Calculated properties

Q: What does HSE06 give for the (100) surface of Fe5Rh in C2/m (8.6 Å film)?
A: The density of states within about 0.2 eV of the Fermi level is 0.322 states/eV per atom, the spin polarisation near the Fermi level is -24.66 % and the largest spin moment on one atom is 3.385 μB.

Q: What does SCAN+rVV10 give for a (110) slab of TiMo3 in Fm-3m (6.6 Å film)?
A: The density of states within about 0.2 eV of the Fermi level is 1.113 states/eV per atom.

Task: estimate the r²SCAN result for the (110) surface of Co4ZnGa3 in P4/mmm (10.0 Å film).
Answer: density of states within about 0.2 eV of the Fermi level 0.669 states/eV per atom

Q: What does WC give for Hf3Mn2Ag in P4/mmm?
A: The density of states within about 0.2 eV of the Fermi level is 0.817 states/eV per atom.

Task: estimate the r²SCAN result for a (100) slab of TaNiP in Pnma (9.1 Å film).
Answer: density of states within about 0.2 eV of the Fermi level 0.550 states/eV per atom

Task: estimate the HSE06 result for a (10-10) slab of Sc2TeSe in R-3m (11.4 Å film).
Answer: density of states within about 0.2 eV of the Fermi level 0.509 states/eV per atom

Task: estimate the vdW-DF result for a (0001) film of MgAg3Zn3 (about 9 Å thick (on the ordered crystal's own axes), with Hg for the outermost Ag).
Answer: density of states within about 0.2 eV of the Fermi level 0.292 states/eV per atom

Q: What does r²SCAN give for a (11-20) slab of Ba3SnN in P6_3/mmc (11.3 Å film)?
A: The density of states within about 0.2 eV of the Fermi level is 0.840 states/eV per atom.

Q: What does HSE06 give for a (100) slab of CaRuNiSi2 in I-4m2 (5.9 Å film)?
A: The density of states within about 0.2 eV of the Fermi level is 0.424 states/eV per atom.

Task: estimate the PBEsol result for a (11-20) slab of Ti2PBi in P6_3/mmc (5.4 Å film).
Answer: density of states within about 0.2 eV of the Fermi level 0.546 states/eV per atom

Q: What does LDA give for a (110) slab of Sc2IrPt in P4/mmm (6.8 Å film) (remark: doubtful)?
A: The density of states within about 0.2 eV of the Fermi level is 0.618 states/eV per atom.

Q: What does r²SCAN give for a (11-20) slab of Cr4InAlC2 in P-6m2 (4.3 Å film)?
A: The density of states within about 0.2 eV of the Fermi level is 0.619 states/eV per atom, the spin polarisation near the Fermi level is 20.63 % and the largest spin moment on one atom is 2.725 μB.

Task: estimate the r²SCAN result for a (010) slab of Ca3Pd2Au in Cmmm (14.8 Å film) (remark: doubtful).
Answer: density of states within about 0.2 eV of the Fermi level 0.348 states/eV per atom

Task: estimate the WC result for the (110) surface of HfTe4 in P4/mcc (18.4 Å film).
Answer: density of states within about 0.2 eV of the Fermi level 0.242 states/eV per atom

Task: estimate the BEEF-vdW result for a (10-10) slab of MgY3N in R-3c (5.9 Å film).
Answer: density of states within about 0.2 eV of the Fermi level 1.012 states/eV per atom

Task: estimate the PBEsol result for the (100) surface of PdAg2 in Pnma (11.5 Å film).
Answer: density of states within about 0.2 eV of the Fermi level 0.316 states/eV per atom

Q: What does r²SCAN give for a (110) slab of VCrMnSi in F-43m (8.0 Å film) (remark: doubtful)?
A: The density of states within about 0.2 eV of the Fermi level is 0.535 states/eV per atom, the spin polarisation near the Fermi level is -22.95 % and the largest spin moment on one atom is 3.001 μB.

Q: What does r²SCAN give for a (11-20) slab of LaYSeS in R3m (4.0 Å film)?
A: The density of states within about 0.2 eV of the Fermi level is 0.906 states/eV per atom.

Task: estimate the r²SCAN result for a (001) slab of ZrPtGa2 in Pnma (9.8 Å film).
Answer: density of states within about 0.2 eV of the Fermi level 0.537 states/eV per atom

Q: What does PBEsol give for a (100) slab of Pt8Ni in I4/mmm (16.5 Å film)?
A: The density of states within about 0.2 eV of the Fermi level is 1.698 states/eV per atom, the spin polarisation near the Fermi level is -22.02 % and the largest spin moment on one atom is 0.795 μB.

Q: What does r2SCAN+SOC give for the (11-20) surface of YTaN2 in P63/mmc (6.3 Å film)?
A: The density of states within about 0.2 eV of the Fermi level is 0.377 states/eV per atom.

Q: What does optPBE-vdW give for a (100)-oriented slab of TaNb8 (about 10 Å thick)?
A: The density of states within about 0.2 eV of the Fermi level is 0.969 states/eV per atom.

Task: estimate the HSE06 result for Pd5Au4Bi in P4/mmm.
Answer: density of states within about 0.2 eV of the Fermi level 0.256 states/eV per atom

Task: estimate the PBEsol result for a (010)-oriented slab of ScBiS2 (about 7 Å thick ({11-20} on the underlying hexagonal axes)) (remark: doubtful).
Answer: density of states within about 0.2 eV of the Fermi level 0.119 states/eV per atom

Task: estimate the HISS result for a (110) slab of Sc3Ni2Ga in P4/mmm (11.2 Å film).
Answer: density of states within about 0.2 eV of the Fermi level 0.502 states/eV per atom

Q: What does r²SCAN give for a (010) slab of Ti2W in P2_1/m (11.2 Å film)?
A: The density of states within about 0.2 eV of the Fermi level is 1.215 states/eV per atom.

Task: estimate the r2SCAN+SOC result for a (11-20) slab of La2RuSi in R3m (10.4 Å film).
Answer: density of states within about 0.2 eV of the Fermi level 0.885 states/eV per atom

Task: estimate the HSE12s result for a (11-20) slab of BaPdZn2 in R3m (6.6 Å film).
Answer: density of states within about 0.2 eV of the Fermi level 0.513 states/eV per atom

Task: estimate the WC result for the (010) surface of Sc2VC2 in C2/c (9.7 Å film).
Answer: density of states within about 0.2 eV of the Fermi level 0.790 states/eV per atom

Q: What does MS0 give for the (100) surface of CaMgGa2Al in I-4m2 (6.4 Å film)?
A: The density of states within about 0.2 eV of the Fermi level is 0.611 states/eV per atom.

Q: What does HSE06 give for a (11-20) slab of Ti4InSnC2 in P-6m2 (6.2 Å film)?
A: The density of states within about 0.2 eV of the Fermi level is 0.505 states/eV per atom.

Task: estimate the PBEsol result for Rb2MnCu2Te4 in C2/m.
Answer: density of states within about 0.2 eV of the Fermi level 0.371 states/eV per atom, spin polarisation near the Fermi level 54.59 % and largest spin moment on one atom 3.606 μB